First-principles data

1. Ba4Mg3ZnGe4 (Imm2): r²SCAN+D3(BJ)-ATM (remark: doubtful: it includes the strain energy of another functional's geometry) energy of mixing from BaZnGe and BaMgGe in the P63/mmc structure 11.28 meV/atom
2. ordered BaMg0.5Zn0.5Ge (C2/m): r²SCAN+D3(BJ)-ATM (remark: doubtful: it includes the strain energy of another functional's geometry) energy of mixing from BaZnGe and BaMgGe in the P63/mmc structure 15.11 meV/atom